Simulation summary

## OOH(a) → O2(a) + H(a) on the Rh(111) facet
RPBE//rev-vdW-DF2 results
remark: not checked against measurements; a bond is so stretched that an adsorbate may be little more than its pieces
reaction energy E_rxn, non-interacting separate adsorbates: -0.27 eV

## InP (F-43m) with Te on 6.25% of the P sites (1.2×10²¹ cm⁻³), periodic array of neutral dopants, at the undoped r2SCAN+rVV10 lattice, no spin-orbit coupling
LAK on r²SCAN geometries results
remark: the same calculation in HSE06 missed its lab check
ΔE_BM (pristine host, rigid-band model, equal electron density): 1.008 eV
optical effective mass for the same electron doping modeled by a rigid Fermi-level shift in the undoped host: 0.326 mₑ
rigid-band unscreened plasma energy of the pristine host at equal electron density: 2.28 eV

## NiSi2 (Fm-3m), free-standing (111) slab, 1.55 nm thick,, 15-atomic-layer slab, Si-terminated on both sides, unrelaxed spacing of 0.78 Å to the subsurface Ni layer, T = 300 K, transport along [10-1], projected onto atomic spheres
r2SCAN meta-GGA results
ballistic conductance projected onto layer 1 from the top (Si), normalised to the total: 5.9 %
ballistic conductance projected onto layer 2 from the top (Ni), normalised to the total: 13.9 %
ballistic conductance projected onto layer 3 from the top (Si), normalised to the total: 2.3 %
ballistic conductance projected onto layer 4 from the top (Si), normalised to the total: 2.9 %
ballistic conductance projected onto layer 5 from the top (Ni), normalised to the total: 11.5 %
ballistic conductance projected onto layer 6 from the top (Si), normalised to the total: 3.4 %

## LaRh2Ge2 (I4/mmm)
r2SCAN meta-GGA results
a: 4.192 Å
cell length c: 10.633 Å
experimental value: a = 4.184, c = 10.541 Å (CeAl2Ga2 type)

## α-cristobalite SiO2(101) with 4.9 Si-CH3 per nm², recoil ejection of H from the surface, topmost H, bonded to 1 surface C atom, initial velocity along the outward normal, 1.63 nm² supercell, T = 0 K
PBEsol on r²SCAN geometries results
remark: not checked against measurements
single-point removal energy of neutral H with no geometry optimization: 5.10 eV

## H_i in a-In-Ga-O (In:Ga = 1:5), Fermi energy at E_C, chemical potential set by ½H2
HSE06 (relaxed in HSE06) results
remark: a learned potential made the glass; not checked against measurements
σ_Ef at the most stable site, over samples, q = +1: 0.20 eV
σ(E_f) across samples (lowest-energy site, q = -1, only the hydride for q = -1): 0.22 eV

## low-density a-InGaZnO4 model with ρ = 4.75 g·cm⁻³, O atom (bonded to 2 In and 1 Ga; 3.20 Å from the defect) at an O vacancy holding one H (charge +1; as H on metal; the missing O was bonded to 3 In; nearest metals In at 2.0 Å, In at 2.2 Å, In at 2.3 Å, Ga at 3.2 Å and Zn at 3.6 Å)
HSE06 on r²SCAN geometries results
remark: such values missed their lab check; a learned potential made the glass
C_Q(¹⁷O): 4.80 MHz

## gas-phase dissociative ionization e⁻ + SbH2Et → SbH2 + C2H5⁺ + 2 e⁻
CCSD(T)//ωB97X-D3(BJ) results
remark: not checked against measurements
minimum energy thermochemically required for the reaction at 0 K: 10.33 eV

## monoclinic HfO2(010) between Pt(111) electrodes, Hf atom (bonded to 7 O at 2.06 to 2.29 Å; 5.1 Å into the monoclinic HfO2(010) from the electrode's outer plane) in a stack
PBEsol ΔSCF on r²SCAN geometries results
remark: atoms' shifts narrowly missed their lab check; one small model of the interface; the oxide's binding energies are probably too high
shift in Hf 4f core-electron binding energy (CEBE) on going from HfF4 gas (vacuum-level zero) to the solid (Fermi-level zero): -8.59 eV

## Ge in place of one Ir atom 4.6 Å below the stepped Ir(211) surface
rev-vdW-DF2 results
vertical position of Ge above the clean surface's outermost atoms: -4.59 Å
off-center displacement of Ge: 0.01 Å
r(Ge–nearest Ir): 2.71 Å
Ge Bader charge: 0.67 e
maximum host-atom displacement: 0.04 Å

## C (Fd-3m), interstitial N, charge -1, no free-carrier scattering, 1e20 defects/cm³
PBEsol (partly with r²SCAN force constants) + T-matrix and Boltzmann transport results
remark: the same calculation in r2SCAN missed its lab check on dopants that give free carriers; from a small supercell, whose images affect the defect strongly
phonon thermal conductivity at 300 K with mean free paths limited to 20 nm by boundary scattering: 65.8 W m⁻¹ K⁻¹
phonon thermal conductivity at 300 K with mean free paths limited to 100 nm by boundary scattering: 187 W m⁻¹ K⁻¹
phonon thermal conductivity at 300 K with mean free paths limited to 1000 nm by boundary scattering: 417 W m⁻¹ K⁻¹

## tetragonal (P42/nmc) HfO2 with Si on 6.25% of the cation sites, clamped to the polar phase's (111) plane at -3% biaxial strain, in its own lowest orientation, one quasi-random Hf30Si2O64 cell
GGA-PBEsol results
remark: the same calculation in r2SCAN+rVV10 missed its lab check; the tetragonal cell is distorted, and is tetragonal only on average
one third of the trace of the static dielectric tensor at fixed strain: 22.0
strain-clamped static relative permittivity normal to the film, c axis at about 55° to the normal: 19.9
smallest principal static relative permittivity, strain-clamped: 18.2
intermediate principal clamped static permittivity ε^S: 20.2
largest principal static dielectric constant at fixed strain: 27.8

## Mo(NtBu)2(NMe2)2 adsorbed on bare RuO2(110), not dissociated, surface concentration 0.85E14 cm-2
r²SCAN+rVV10 results
remark: this method missed its lab check; partly dissociated, with a bond stretched by over 18%; the slab's magnetism is unchecked; the slab's magnetism is probably much exaggerated; at best metastable, as a reacted form is lower in r2SCAN+rVV10
adsorption energy, defined as E(adsorbate/surface) − E(surface) − E(free adsorbate): -3.29 eV

## diffusion of Si along the Σ9 (221)[1-10] symmetric tilt grain boundary of fcc Cu
RPBE results
remark: the same calculation in r2SCAN missed its lab check
diffusion barrier of the Si_CuV_Cu pair along [1-10]: 0.51 eV
diffusion barrier of the Si_CuV_Cu pair along [11-4]: 0.80 eV
E_m of the Si interstitial/interstitialcy along [1-10]: 0.47 eV
E_m of the Si interstitial/interstitialcy along [11-4]: 0.67 eV

## Σ43 (335)[1-10] symmetric tilt grain boundary in diamond-cubic Si
GGA-PBEsol results
remark: from thin grains and few k-points, so it can be tenths of an eV off; may depend on the cell's size
highest occupied state energy referenced to the bulk valence-band maximum: -0.13 eV
lowest unoccupied level measured from the bulk CBM: 0.11 eV

## clean TiN(100) surface with an adsorbed Al_3 cluster, most stable cluster geometry obtained, surface reaction not included
r²SCAN+rVV10 results
remark: this method missed its lab check
energy gain per atom on clustering of isolated adatoms (positive if clustering is favorable): 0.45 eV
detachment energy of one atom to an isolated adatom: 0.55 eV
energy per atom relative to the bulk metal: 0.44 eV
binding energy per atom relative to free atoms (positive = bound): 3.30 eV

## Si substituting for Ni at the coincidence interface of Si-terminated NiSi2(111) with Si-terminated 3C-SiC(111), substituting on the most compressed Ni site, one antisite atom per 1.13 nm², matched at 9:13 surface cells, rotated by 13.9°, SiC strained by 2.9% and 2.9%
r2SCAN meta-GGA results
remark: not checked against measurements; an idealized interface, with no sites tried inside the SiC
impurity segregation energy with respect to a substitutional lattice site in bulk NiSi2 (negative if bound): 0.08 eV

## hydroxylated monoclinic ZrO2(-111), with 4.5 bridging OH per nm², N atom (in C7H12NOZr; bonded to 2 C and Zr, and to Zr of the surface) of the adsorbed product of the step O-Zr(C5H5)(NMe2)2* + H2O → O-Zr(C5H5)(NMe2)(OH)* + HNMe2 (earlier: ZrCp(NMe2)3 binds at O-H and loses NMe2 as HNMe2), coverage 0.75 per nm²
PBEsol ΔSCF on r²SCAN+rVV10 geometries results
remark: its lab check passed, but had no case like this; the product may have lower forms
N 1s XPS binding energy referred to the vacuum level of the surface before adsorption and calibrated to a single measured peak: 402.84 eV

## NiSi (Pnma), migration of the phosphorus interstitial, P on the Ni site with that atom kicked out in the ground state, along the fastest diffusion direction, [010], at 1 bar P2, assuming a dilute solution and no compound formation
r²SCAN+rVV10 + harmonic transition-state theory on rescaled r²SCAN geometries and vibrations results
remark: not checked against measurements; one saddle of the network is mostly a move of host atoms, with an assumed prefactor; reaching this path from the most stable site may cost more
log10 permeability in atoms/(m·s) at 100 °C: -27.5
log10 permeability in atoms/(m·s) at 400 °C: -7.7
log10 permeability in atoms/(m·s) at 800 °C: 1.7

## gas-phase reaction HfI4 + HOSiH2OSiH2OH → Hf(OSiH2OSiH2OH)I3 + HI, path: proton relay through the neighboring OH; second reactant: a molecular model of a pair of neighbouring silanols; surface modeled: silica
PW6B95-D3(BJ)//ωB97X-D3(BJ) results
remark: not checked against measurements; the direct proton transfer may be lower
298 K enthalpy of the transition structure for elementary step 1 of 2 on the singlet PES relative to infinitely separated reactants: -23.1 kJ mol⁻¹

## HfO2 in space group Pca2₁ (No. 29), (011) film, -2% biaxial strain, single domain, axis 1 = long axis, axis 3 ∥ P (fluorite reference)
r²SCAN+rVV10 results
remark: not checked against measurements
stiffness tensor element c44: 99 GPa
stiffness tensor element c55: 110 GPa
stiffness tensor element c66: 154 GPa

## RuSi (Pm-3m), one F atom captured by the Si monovacancy, F adjacent to 8 Ru and 6 Si
r2SCAN meta-GGA results
shortest F-Ru interatomic distance: 2.62 Å
shortest F-Si interatomic distance: 2.87 Å
d(F–V_Si) with the vacancy at the nearest ideal Si site: 0.00 Å

## aqueous cleavage of the Si-N bond of Si(NH2)2-NH in the ring Si(NH2)2NH(SiH2NH) (a cluster model of silicon nitride) by HF with H3O⁺, 3 additional explicit water molecules, 1 M preassociated etchant, associative pathway
ωB97M-V/SMD//B3LYP-D4 results
remark: this method missed its lab check; ωB97M-V's Si-N barriers are far below those from measured etch rates
Δ‡G at 25 °C (greatest increase from the reactants or any preceding local minimum): 12.7 kJ mol⁻¹
log10 of the pseudo-first-order Eyring rate constant per bond in s⁻¹ at 25 °C and 1 mol/L preassociated etchant: 10.6

## AlN(10-10), with one NH2 on each top Al and one H on each top N, band of the scissor of NH2 bonded to Al (4 modes per cell) at the reacting site before the step N-H* + Hf(NMe2)4 → N-Hf(NMe2)3* + HNMe2, 0.9 nm² cell
r²SCAN+rVV10 results
harmonic wavenumber of the lowest mode in the band: 1558 cm^-1
harmonic wavenumber of the highest mode in the band: 1586 cm^-1